cubic Laves phase NbCo2
functional: LAK
spin magnetic moment of Nb: 0.56 μB
spin magnetic moment of Co: 2.17 μB